Simulation summary

Crystal; Symmetry; System; Functional; Remark; Result
CsK2Cu3Sb2; R-3m; neutral Cs vacancy, 32-atom cell, from the pure elements; PBEsol+D3; doubtful: it includes the strain energy of another functional's geometry; defect formation energy 2.6 eV
Rh2Mg2Sr; P4/mbm; -; LDA; -; density of states N(E) averaged over approximately EF ± 0.4 eV 0.529 states/eV per atom
Nb5Ba2O9; P4/mmm; Se substitutional on O (Se_O) (site 1 of 4), 1 out of 18; vdW-DF-cx; -; density of states N(E) averaged over approximately EF ± 0.4 eV 0.280 states/eV per atom
InGa5Te3Se3; Cm; -; r2SCAN+D3(BJ); -; hole effective mass mh* harmonically averaged over directions 0.420 m0
Al4CuAg2Ir(11-20); P3m1; 10.5 Å thick layer; r2SCAN-L; doubtful: it includes the strain energy of another functional's geometry; E_surf 1.2 J m-2
Ni14VGe; P4/mmm; neutral Ni vacancy (Vac_Ni) (site 3 of 5), 32-atom supercell, referenced to the pure elements; r2SCAN; doubtful; defect formation energy 1.8 eV
Al3Fe(001); P42/mnm; 12.6 Å thick layer; r2SCAN; -; "average nearest-neighbor distance 2.331 Å; film thickness (nucleus to nucleus) 11.96 Å; shortest interatomic distance 2.298 Å"
OsPuB4(010); Cmmm; 14.1 Å thick layer; optPBE-vdW; "not the ground state; doubtful: it includes the strain energy of another functional's geometry"; E_surf 2.7 J m-2
Cu2Ni3Co(110); P4mm; 3.5 Å thick layer; PBEsol+DMFT; -; "maximum long-time d-shell magnetic moment in the paramagnetic phase 1.649 μB; largest instantaneous d-electron local moment 1.872 μB"
Ni5CuTe8; I-4m2; neutral N interstitial (N_i), calculated in a cell of 28 atoms; r2SCAN; -; density of states N(E) averaged over approximately EF ± 0.4 eV 0.544 states/eV per atom
InTi3S6; P-3m1; -; r2SCAN+rVV10; -; "a-axis lattice constant 3.405 Å; unit-cell parameter c 19.62 Å"
Al9Mg5; R-3m; Si substitutional on Al (Si_Al) (site 1 of 3), 1 out of 36; HSE06; -; density of states N(E) averaged over approximately EF ± 0.4 eV 0.363 states/eV per atom